YNi2B2C (112) surface (I4/mmm), spin-paired calculation by DFT-r2SCAN -> E_vac − E_F 3.99 eV
ZnAl2Rh2O7 (P63mc), (10-10) surface by DFT-r2SCAN -> E_vac − E_F 5.67 eV